monoclinic ZrTi₂FeNi₂ (P2₁/m), (010) slab, d_slab = 4.1 Å
functional: DFT-PBE
remark: doubtful
work function φ: 3.7 eV